DFT results

crystal  space group  theory  result
CuAg3Si2Te6  P-1  r2SCAN+rVV10  magnetic moment 0.0 μB/atom
niobium vanadium boride Nb3VB8  P6/mmm  r²SCAN  shear modulus 215 GPa; Young's modulus 518 GPa